Calculated properties

WO3 (tungsten trioxide) (space group P21/c, no. 14), Mo dopant on a W site; DD-RSH-CAM; distance from the Mo atom to its nearest neighbour, O (charge +2) 1.71 Å; displacement of the Mo atom from the lattice site (charge +2) 0.44 Å; distance from the Mo atom to its nearest neighbour, O (charge 0) 1.70 Å; displacement of the Mo atom from the lattice site (charge 0) 0.03 Å; distance from the Mo atom to its nearest neighbour, O (charge -1) 1.69 Å; displacement of the Mo atom from the lattice site (charge -1) 0.07 Å
HfO2 (space group Pca21), interstitial Mo; r2SCAN; distance from the Mo atom to its nearest neighbour, O (charge +6) 1.82 Å; distance from the Mo atom to its nearest neighbour, O (charge +5) 1.85 Å; distance from the Mo atom to its nearest neighbour, O (charge +4) 1.94 Å; distance from the Mo atom to its nearest neighbour, O (charge +3) 2.02 Å; distance from the Mo atom to its nearest neighbour, O (charge +2) 2.03 Å; distance from the Mo atom to its nearest neighbour, O (charge +1) 2.07 Å
ZrO2 (space group Pca21), Mo on Zr's site; HSE06; distance from the Mo atom to its nearest neighbour, O (charge -1) 2.06 Å; displacement of the Mo atom from the lattice site (charge -1) 0.28 Å; distance from the Mo atom to its nearest neighbour, O (charge -2) 2.08 Å; displacement of the Mo atom from the lattice site (charge -2) 0.46 Å; distance from the Mo atom to its nearest neighbour, O (charge -3) 2.06 Å; displacement of the Mo atom from the lattice site (charge -3) 0.64 Å
ordered PbZr0.5Ti0.5O3 (space group R3m, no. 160), Mo dopant on a Ti site; DD-RSH-CAM; distance from the Mo atom to its nearest neighbour, O (charge -1) 2.08 Å; displacement of the Mo atom from the lattice site (charge -1) 0.12 Å; distance from the Mo atom to its nearest neighbour, O (charge -2) 2.07 Å; displacement of the Mo atom from the lattice site (charge -2) 0.11 Å